Simulation summary

compound	space group	system	method	remark	result
TaMgN2 (101) surface	I41/amd, #141	3.8 Å thick layer	DFT-r2SCAN	-	average nearest-neighbor distance ⟨dNN⟩ 2.019 Å; film thickness measured between the outermost atomic centers 3.195 Å; shortest interatomic contact 1.954 Å
ordered Ba0.5Sr0.5Au2	P6/mmm, #191	-	DFT-PBEsol	-	average volume per atom 25.7 Å^3/atom
Pt4SSe6Te	P1, #1	nitrogen-for-sulfur substitution, 1/4 substitution	rVV10	-	substitution energy 3.51 eV
manganese carbonate (MnCO3)	P2/c, #13	(001) slab, 11.6 Å thick layer	MS-B86bl	not the ground state	E_vac − E_VBM 5.35 eV
AlHg2AgSe4 (100) surface	I-42m, #121	6.0 Å thick layer	rMS-RPBEl	doubtful: it includes the strain energy of another functional's geometry	surface energy 0.10 J m⁻²
NiPt2PdGe2	P3m1, #156	gold-for-platinum substitution (next to 4 Ge, 3 Pd and 3 Pt), 1/12 substitution	DFT-HSE06	-	substitution energy 1.18 eV
GaAu5CaGe	Imm2, #44	-	rev-vdW-DF2	doubtful: it includes the strain energy of another functional's geometry	ΔH_mix relative to CaAu5Ga2 (Immm) and CaAu5Ge2 (Immm) -0.287 meV atom⁻¹
NbScB3	Cmcm, #63	neutral niobium vacancy defect, calculated in a cell of 50 atoms	DFT-HSE06	-	N(E) within ~0.4 eV of EF 0.236 states/eV per atom
scheelite-type potassium pertechnetate (001) surface	-	12.6 Å thick layer	DFT (LDA)	doubtful: it includes the strain energy of another functional's geometry	surface energy 0.30 J m⁻²
La2Ag3Cu2	C2/m	Pb substituting for Ag (11-fold site), 1 in 12	DFT-PBEsol	-	N(E) within ~0.4 eV of EF 0.596 states/eV per atom
LaIrSbO	P4/nmm	neutral Ir-on-La antisite, 32-atom cell, from the pure elements	DFT-HSE06	doubtful: it includes the strain energy of another functional's geometry	E_f 6.64 eV
NiSe2V2O10	P-1, #2	neutral selenium vacancy defect, 30-atom supercell, referenced to the pure elements	DFT-PBEsol	-	E_f 4.10 eV